{"formula": "YGaAs₂", "sg": "#115", "xc": "PET-MAD-S 1.6 (machine-learned potential)", "cell volume per atom [Å3/atom]": 28.3}
{"formula": "CsKPdGe₂", "sg": "#187", "case": "-1% biaxial strain in the (10-10) plane", "xc": "PET-OMAD-S (machine-learned potential)", "remark": "without LO-TO splitting", "highest Γ-point phonon frequency [cm-1]": 390}
{"formula": "NbWHfC3", "sg": "P3m1", "xc": "HSE06", "cell volume per atom [Å3/atom]": 14.0}
{"formula": "GaAl₂PAs₂", "sg": "#119", "xc": "PBEsol", "formation energy from the elements [eV/atom]": -0.43}
{"formula": "MgYCu₃Ag", "sg": "#160", "xc": "r2SCAN", "mass density [g cm⁻³]": 6.891, "average nearest-neighbor distance [Å]": 2.717, "a [Å]": 5.143, "c [Å]": 12.99, "Y-site bond length averaged over the 16 nearest neighbours [Å]": 3.083}
{"formula": "Sc₃As₂S", "sg": "#164", "xc": "r2SCAN", "cell volume per atom [Å3/atom]": 19.6}
{"formula": "ordered GaTe₀.₇₅Se₀.₂₅", "sg": "#6", "case": "+1.5% shear strain between [100] and [010]", "xc": "RS-DDH", "calculated minimum direct band gap [eV]": 1.222}
{"formula": "VZnAl₂", "sg": "#119", "xc": "WC", "remark": "without LO-TO splitting", "highest Γ-point phonon frequency [cm-1]": 374}
{"formula": "LuFClI", "sg": "#160", "case": "on the lattice of LaFClI", "xc": "rVV10", "average nearest-neighbor distance [Å]": 2.768, "Lu-site bond length averaged over the 3 nearest neighbours [Å]": 2.462}
{"formula": "rhombohedral germanium telluride", "case": "-2.4% biaxial strain in the (10-10) plane, other dimensions held", "xc": "PBEsol", "E_strain [meV atom⁻¹]": 11.78, "average in-plane normal stress (+ tensile, − compressive) [GPa]": -3.134}
{"formula": "Cd2Be4S3Se3", "sg": "P3m1", "xc": "PET-MAD-S 1.6 (machine-learned potential)", "polycrystalline shear modulus in the Voigt-Reuss-Hill approximation [GPa]": 36.13, "Young's modulus E in the Hill approximation [GPa]": 92.39, "elastic stiffness coefficient c11 [GPa]": 112.3, "elastic stiffness coefficient c12 [GPa]": 44.14, "elastic stiffness coefficient c13 [GPa]": 37.97, "elastic stiffness coefficient c33 [GPa]": 169.3}
{"formula": "Zn₂In", "sg": "#63", "xc": "HSE12", "remark": "without LO-TO splitting", "highest Γ-point phonon frequency [cm-1]": 146}
{"formula": "Cu3Au-type ZrPt₃", "xc": "HSE06", "calculated electronic band gap [eV]": 0.00}
{"formula": "ordered CaSn₀.₅Ge₀.₅Se₂", "sg": "#10", "case": "-0.75% biaxial strain in the (001) plane", "xc": "r2SCAN", "remark": "without LO-TO splitting", "highest Γ-point phonon frequency [cm-1]": 223}
{"formula": "defect chalcopyrite manganese thiogallate", "xc": "M05-2X", "maximum local spin moment [μB]": 4.523}
{"formula": "VTiSiC₃", "sg": "#156", "xc": "WC", "DOS within ~0.2 eV of E_F [states/eV per atom]": 0.433}